r²SCAN predicts that a (0 1 1)-oriented AuScS2 surface (Pnma) has a surface energy σ of 0.48 J/m2.